Calculated properties

At the DFT-r2SCAN level, the (10-11) surface of K3Mn2O8 (space group R-3m) (ending in half a plane of K over K and O) shows a change in distance of the outermost K atoms from the slab midplane on relaxation of -0.51 angstrom.
According to r²SCAN+rVV10, a (331) slab of vacancy-ordered double perovskite SnCs<sub>2</sub>Cl<sub>6</sub> (terminated by 2 Cl over CsCl) has a change in distance of the outermost Cl atoms from the slab midplane on relaxation of -0.03 angstrom.
At the DFT-r2SCAN level, the (101) surface of Sc3AgZn2 (space group P4/mmm) (ending in ScZn over ScAg) shows a change in distance of the outermost Sc atoms from the slab midplane on relaxation of -0.15 angstrom and a change in distance of the outermost Zn atoms from the slab midplane on relaxation of -0.10 angstrom.
According to r²SCAN+rVV10, the (010) surface of Y6IrI10 (space group P-1) (ending in I over I and Y) has a change in distance of the outermost I atoms from the slab midplane on relaxation of 0.04 angstrom.
At the DFT-r2SCAN level, a (001) slab of orthorhombic Hf<sub>3</sub>BN<sub>2</sub> (space group Immm, #71) (terminated by HfN over HfB) shows a change in distance of the outermost N atoms from the slab midplane on relaxation of -0.14 angstrom and a change in distance of the outermost Hf atoms from the slab midplane on relaxation of -0.09 angstrom.
At the DFT-r2SCAN level, the (0001) surface of Y5Ge3O (space group P63/mcm) (ending in half a plane of Y2O over Y3Ge3) shows a change in distance of the outermost Y atoms from the slab midplane on relaxation of 0.09 angstrom and a change in distance of the outermost O atoms from the slab midplane on relaxation of -0.70 angstrom.
At the r²SCAN+rVV10 level, a (001) slab of orthorhombic PdY<sub>6</sub>Te<sub>2</sub> (space group Pnma, #62) (terminated by Te over Y and Y) shows a change in distance of the outermost Te atoms from the slab midplane on relaxation of -0.08 angstrom.
According to r²SCAN+rVV10, a (110) slab of monoclinic PdS<sub>2</sub>O<sub>8</sub> (space group C2/m, #12) (terminated by O over O and S) has a change in distance of the outermost O atoms from the slab midplane on relaxation of 0.04 angstrom.
At the DFT-r2SCAN level, the (11-20) surface of Sc6WO12 (space group R-3) (ending in Sc over O, O, Sc and O) shows a change in distance of the outermost Sc atoms from the slab midplane on relaxation of -0.35 angstrom.
According to DFT-r2SCAN, a (001) slab of orthorhombic RuTbB<sub>2</sub> (space group Pnma, #62) (terminated by Ru over Tb) has a change in distance of the outermost Ru atoms from the slab midplane on relaxation of -0.24 angstrom.
According to DFT-r2SCAN, a (10-14) slab of dolomite CaMgC<sub>2</sub>O<sub>6</sub> (terminated by O over O and CaMgC<sub>2</sub>O<sub>2</sub>) has a change in distance of the outermost O atoms from the slab midplane on relaxation of -0.13 angstrom.
At the DFT-r2SCAN level, a (103)-oriented surface of T′-CuNd2O4 (terminated by a half layer of O over O and Nd) shows a change in distance of the outermost O atoms from the slab midplane on relaxation of -0.43 angstrom.
At the DFT-r2SCAN level, a (-111) slab of triclinic PdNi<sub>7</sub>Si<sub>8</sub> (space group P-1, #2) (terminated by Ni<sub>2</sub>Si<sub>2</sub> over Ni<sub>2</sub>Si<sub>2</sub> and 2 Si) shows a change in distance of the outermost Ni atoms from the slab midplane on relaxation of -0.29 angstrom.
At the DFT-r2SCAN level, a (001) slab of tetragonal Y<sub>2</sub>SiSe (space group I4<sub>1</sub>/amd, #141) (terminated by Y<sub>2</sub>SiSe over Y<sub>2</sub>SiSe) shows a change in distance of the outermost Y atoms from the slab midplane on relaxation of -0.10 angstrom, a change in distance of the outermost Si atoms from the slab midplane on relaxation of 0.06 angstrom and a change in distance of the outermost Se atoms from the slab midplane on relaxation of 0.09 angstrom.
At the r²SCAN+rVV10 level, a (100) slab of tetragonal Bi<sub>2</sub>Ca<sub>2</sub>Ba<sub>2</sub>O (space group I4/mmm, #139) (terminated by Bi2Ca2Ba2O over Bi2Ca2Ba2O) shows a change in distance of the outermost Ba atoms from the slab midplane on relaxation of -0.02 angstrom, a change in distance of the outermost Bi atoms from the slab midplane on relaxation of -0.04 angstrom and a change in distance of the outermost O atoms from the slab midplane on relaxation of -0.23 angstrom.
According to DFT-r2SCAN, a (021) slab of monoclinic K<sub>3</sub>Zr(SO<sub>4</sub>)F<sub>5</sub>·H<sub>2</sub>O (space group P2<sub>1</sub>/c, #14) (terminated by K over H) has a change in distance of the outermost K atoms from the slab midplane on relaxation of -1.23 angstrom.
According to r²SCAN+rVV10, the (100) surface of ZrSnBi (space group P4/nmm) (ending in half a plane of ZrSnBi over ZrSnBi) has a change in distance of the outermost Zr atoms from the slab midplane on relaxation of -0.20 angstrom, a change in distance of the outermost Bi atoms from the slab midplane on relaxation of -0.07 angstrom and a change in distance of the outermost Sn atoms from the slab midplane on relaxation of 0.21 angstrom.
At the DFT-r2SCAN level, a (20-1) slab of alpha-P<sub>3</sub>N<sub>5</sub> (space group C2/c, #15) (terminated by a half-occupied layer of P over P and N) shows a change in distance of the outermost P atoms from the slab midplane on relaxation of 0.11 angstrom.
At the r²SCAN+rVV10 level, a (101) slab of triclinic Te<sub>3</sub>SeO<sub>8</sub> (space group P-1, #2) (terminated by O over O, Se, O, Te (out of Te<sub>2</sub>O), TeO (out of Te<sub>2</sub>O), 2 O, O, O and Te) shows a change in distance of the outermost O atoms from the slab midplane on relaxation of 0.08 angstrom.
According to DFT-r2SCAN, a (10-2) slab of monoclinic Mg<sub>5</sub>Si<sub>2</sub>O<sub>8</sub>F<sub>2</sub> (space group P2<sub>1</sub>/c, #14) (terminated by F over Mg) has a change in distance of the outermost F atoms from the slab midplane on relaxation of 0.04 angstrom.
According to DFT-r2SCAN, a (010) slab of orthorhombic PtBi<sub>3</sub>O<sub>7</sub> (space group C222<sub>1</sub>, #20) (terminated by a half-occupied layer of O over 2 Bi, a half-occupied layer of O and 4 O) has a change in distance of the outermost O atoms from the slab midplane on relaxation of -0.23 angstrom.
At the r²SCAN+rVV10 level, the (100) surface of La2BiN (space group P4/nmm) (ending in La2BiN over La2BiN) shows a change in distance of the outermost Bi atoms from the slab midplane on relaxation of 0.01 angstrom and a change in distance of the outermost N atoms from the slab midplane on relaxation of -0.17 angstrom.
According to DFT-r2SCAN, the (010) surface of Ba5In5O12 (space group P-1) (ending in half a plane of InO over BaO) has a change in distance of the outermost In atoms from the slab midplane on relaxation of 0.19 angstrom and a change in distance of the outermost O atoms from the slab midplane on relaxation of -0.51 angstrom.
At the DFT-r2SCAN level, a (001) slab of orthorhombic CrVB<sub>3</sub> (space group Cmcm, #63) (terminated by CrVB3 over CrVB3) shows a change in distance of the outermost B atoms from the slab midplane on relaxation of 0.01 angstrom, a change in distance of the outermost Cr atoms from the slab midplane on relaxation of -0.03 angstrom and a change in distance of the outermost V atoms from the slab midplane on relaxation of -0.10 angstrom.
At the DFT-r2SCAN level, a (10-12) slab of trigonal Sc<sub>3</sub>As<sub>2</sub>S (space group P-3m1, #164) (terminated by Sc<sub>3</sub>As<sub>2</sub>S over Sc<sub>3</sub>As<sub>2</sub>S) shows a change in distance of the outermost As atoms from the slab midplane on relaxation of 0.15 angstrom and a change in distance of the outermost S atoms from the slab midplane on relaxation of -0.01 angstrom.
At the r²SCAN+rVV10 level, a (100) slab of monoclinic HgAg<sub>2</sub>SiTe<sub>2</sub>Se<sub>2</sub> (space group C2, #5) (terminated by Ag over Te) shows a change in distance of the outermost Ag atoms from the slab midplane on relaxation of -1.18 angstrom.
At the DFT-r2SCAN level, a (100) slab of orthorhombic Sn<sub>3</sub>Co (space group Cmce, #64) (terminated by 2 Sn over Co) shows a change in distance of the outermost Sn atoms from the slab midplane on relaxation of 0.17 angstrom.
At the DFT-r2SCAN level, a (101) slab of tetragonal ZnErAsO (space group P4/nmm, #129) (terminated by As over ZnO) shows a change in distance of the outermost As atoms from the slab midplane on relaxation of 0.17 angstrom.
At the r²SCAN+rVV10 level, a (001) slab of tetragonal UNBr (space group P4/nmm, #129) (terminated by Br over U) shows a change in distance of the outermost Br atoms from the slab midplane on relaxation of 0.09 angstrom.
According to DFT-r2SCAN, a (10-11) slab of trigonal Bi<sub>2</sub>BaO<sub>6</sub> (space group P-31m, #162) (terminated by O over O and Bi) has a change in distance of the outermost O atoms from the slab midplane on relaxation of -0.08 angstrom.
According to r²SCAN+rVV10, a (0001) slab of rhombohedral HgK<sub>4</sub>As<sub>2</sub> (space group R-3m, #166) (terminated by K over As) has a change in distance of the outermost K atoms from the slab midplane on relaxation of -0.07 angstrom.
According to r²SCAN+U, the (110) surface of MnAlCrO4 (space group Imma) (ending in half a plane of Mn over 2 O) has a change in distance of the outermost Mn atoms from the slab midplane on relaxation of -0.61 angstrom.